DFT results

ScIn3Te6 (R3) by SevenNet-l3i5 (machine-learned potential) (remark: without LO-TO splitting) → ω_max(Γ) 200 1/cm
Sc₂MoSi₅ (#107) by AM05 → calculated Eg 0.00 eV
In₂Ga₂AlAs₅ (#160), keeping the In₂Ga₂AlP₅ lattice by GW (G0W0 from HSE06) → calculated Eg^dir 1.651 eV
NbRu₂Ti (#225) by r2SCAN meta-GGA → electron-phonon resistivity at 300 K 46.8 μΩ cm
Y₂ZrO₃ (#139) by DFT (PBEsol) → elastic stiffness coefficient c44 30.08 GPa, Poisson's ratio (Voigt–Reuss–Hill average) 0.337, polycrystalline longitudinal elastic wave velocity vl 6.044 km/s, vt (polycrystal) 2.998 km/s, Debye temperature from elastic constants 427.1 K
CaAgMgSi2 (I-4m2) by HSE06 hybrid DFT → B0 67 GPa
Ta₂WRu (#225) by r2SCAN meta-GGA (remark: doubtful: the average over energy may be far from the value at the Fermi level itself, and can even change the other way) → electronic density of states near the Fermi level (within about 0.2 eV) 0.275 states/eV per atom
VWRhAu (#47) by DFT (PBEsol) → atomic volume 14.5 Å3/atom
RuPd₂NiGe₂ (#115) by DFT (PBEsol) → electronic density of states near the Fermi level (within about 0.2 eV) 0.788 states/eV per atom, isotropic shear modulus μ (Hill approximation) 43.01 GPa, VRH Young's modulus 119.8 GPa, elastic stiffness coefficient c11 208.2 GPa, elastic stiffness coefficient c12 168.6 GPa, elastic stiffness coefficient c13 162.4 GPa
SrB2SiO6 (R-3) by HSE06 hybrid DFT (remark: without LO-TO splitting) → ω_max(Γ) 1284 1/cm
CdHgSe₂ (#8), biaxially strained by +0.75% in the (001) plane by HSE06 hybrid DFT → calculated Eg^dir 0.636 eV
WMoRuPt (Pmmm) by r2SCAN meta-GGA → electronic density of states near the Fermi level (within about 0.2 eV) 0.534 states/eV per atom, Fermi velocity averaged over the Fermi surface 6.074 10⁵ m/s, direction-averaged Drude plasma frequency 6.428 eV, bulk resistivity × MFP, directional mean 8.408 10⁻¹⁶ Ω m²
Ta₄CuNi₂ (#65) by EAM (force field) → atomic volume 14.9 Å3/atom
In₂PAs (#156), (0001) biaxial strain, ε∥ = +2.4%, ε⊥ = 0 by DFT (PBEsol) → lowest ω_opt(Γ) (< 0 if imaginary) 37.48 1/cm
anti-Ruddlesden-Popper Sr4Sb2O (I4/mmm) by DFT (PBEsol) → lowest ω_opt(Γ) (< 0 if imaginary) -42.75 1/cm
Ba2Zn4AlGaCd2 (Amm2) by r²SCAN+rVV10 → electronic density of states near the Fermi level (within about 0.2 eV) 0.435 states/eV per atom